1. In2CoMg (space group Imm2, No. 44): r2SCAN + SOC orbital moments (spins along [0 1 0.07], Co) 0.086 μB
2. RhBa4SbO8 (space group Cmmm, No. 65), Rh interstitial (Rh_i), in the growth that favours it most: r2SCAN with HSE06 band edges (remark: further charges may be stable) formation energy with Fermi level in mid gap 3.98 eV
3. Zn2MgSr4 (space group R-3m, No. 166): r²SCAN states at Fermi level 0.66 per eV per atom, unenhanced Sommerfeld coefficient 10.85 mJ/(mol K²)
4. AuCuTaTi (space group P4mm, No. 99): r²SCAN field gradient Vzz (Au) -15.9 ×10²¹ V/m², field gradient's asymmetry (Au) 0.00, quadrupole coupling size (Au) 210 MHz, highest NQR line (Au) 105 MHz
5. Ca4GeN4 (space group P21/c, No. 14): r2SCAN + SOC undoped conductivity over relaxation time (best conducting, 900 K) 0.00015 ×10¹⁸ per Ω m s, undoped conductivity over relaxation time (second, 900 K) 0.00012 ×10¹⁸ per Ω m s, undoped conductivity over relaxation time (third, 900 K) 0.00010 ×10¹⁸ per Ω m s
6. SrLa2Ga2 (space group P4/mbm): r²SCAN field gradient Vzz (Ga) -1.16 ×10²¹ V/m², field gradient's asymmetry (Ga) 0.43, quadrupole coupling size (Ga) 4.81 MHz, highest NQR line (Ga) 2.47 MHz
7. Al6NaRb2F21 (space group C2, No. 5), Nd substituting for Na (Nd_Na): r2SCAN with HSE06 band edges (remark: further charges may be stable; By its imaginary polar vibration the perfect crystal would distort at 0 K, and these numbers are for the undistorted form; 4f levels left out) transition level above valence band (+1/0) 9.19 eV, transition level below conduction band (+1/0) 0.37 eV
8. amorphous Al0.8Y0.2O1.5 on Ge: r²SCAN (remark: a learned potential made the glass; this method failed its lab check) insulator density 3.554 g/cm³, insulator's optical permittivity 2.969
9. RhSr4Ge (space group C2/c, No. 15): r²SCAN net magnetic moment 0.00 μB/atom
10. AuPtBaSb2 (space group P21/m, No. 11): r2SCAN+rVV10 field gradient Vzz (Au) -7.11 ×10²¹ V/m², field gradient's asymmetry (Au) 0.04, quadrupole coupling size (Au) 94.1 MHz, highest NQR line (Au) 47.1 MHz
11. Mg2SiO4 (space group P-3m1, No. 164), vacancy on the O sublattice (V_O), site 6i at 0.19 0.81 0.22: r2SCAN with HSE06 band edges (remark: further charges may be stable) transition level above valence band (+2/0) 3.46 eV, transition level below conduction band (+2/0) 3.21 eV
12. SnSrP (space group P4/nmm, No. 129), n-type conduction: HSE06 + SOC Seebeck coefficient at 300 K (doping 1e+21 per cm³) -1 μV/K
13. Al3Ir2Y (space group P6/mmm, No. 191): r²SCAN field gradient Vzz (Ir) 12.0 ×10²¹ V/m², field gradient's asymmetry (Ir) 0.00, quadrupole coupling size (Ir) 236 MHz, highest NQR line (Ir) 118 MHz
14. Nb3KO8 (space group Cmcm, No. 63), Ti substituting for Nb (Ti_Nb), site 4c at 0 0.76 0.25, in the growth that favours it most: r2SCAN with HSE06 band edges formation energy with Fermi level in mid gap 0.95 eV
15. La4Rh3/AlGaSb2(110): r2SCAN with HSE06 band edges (remark: this method failed its lab check) electron barrier 0.32 eV, hole barrier 0.53 eV
16. CrTbO3 (space group Pnma, No. 62): r²SCAN Neel temperature without 4f moments 100 K, mean field temperature without 4f moments 139 K, Curie Weiss temperature without 4f moments -149 K, magnon bandwidth 26 meV, fastest magnon speed 8.6 km/s
17. Ga2Ir4CrSc (space group P4/mmm, No. 123), 193Ir Mössbauer effect: r²SCAN quadrupole splitting (Ir) 2.21 mm/s, field gradient Vzz (Ir) 14.3 ×10²¹ V/m², field gradient's asymmetry (Ir) 0.03
18. AlRuIrO6 (space group P-31c), 193Ir Mössbauer spectrum: r²SCAN quadrupole splitting (Ir) 3.49 mm/s, field gradient Vzz (Ir) 22.6 ×10²¹ V/m², field gradient's asymmetry (Ir) 0.00
19. 2H-MoS2 (space group P63/mmc), Bi on Mo's site: DD-RSH-CAM (remark: further charges may be stable) transition level above valence band (0/-1) 0.31 eV, transition level below conduction band (0/-1) 1.04 eV, transition level above valence band (-1/-2) 1.33 eV, transition level below conduction band (-1/-2) 0.02 eV
20. Zr0.75Ti0.18Si0.07 amorphous alloy: r²SCAN (remark: a learned potential made the glass) Young's modulus 63.328 GPa
21. MoO3(100) [Pnma] deposited on Bi2SiO5(100) [Cmc21]: r2SCAN+rVV10 with HSE06 band edges (remark: this method missed its lab check) conduction offset (film less substrate) -2.18 eV
22. Ir2NiY2 (space group C2/c, No. 15): r²SCAN field gradient Vzz (Ir) -32.7 ×10²¹ V/m², field gradient's asymmetry (Ir) 0.61, quadrupole coupling size (Ir) 646 MHz, highest NQR line (Ir) 342 MHz
23. TiMg4N4 (space group P-1, No. 2), Ti interstitial (Ti_i): r2SCAN with HSE06 band edges (remark: further charges may be stable) transition level above valence band (+4/+3) 1.19 eV, transition level below conduction band (+4/+3) 1.59 eV, transition level above valence band (+3/+2) 1.88 eV, transition level below conduction band (+3/+2) 0.91 eV
24. Sc5Au3 (space group P63/mcm): r²SCAN field gradient Vzz (Au) 14.8 ×10²¹ V/m², field gradient's asymmetry (Au) 0.55, quadrupole coupling size (Au) 195 MHz, highest NQR line (Au) 102 MHz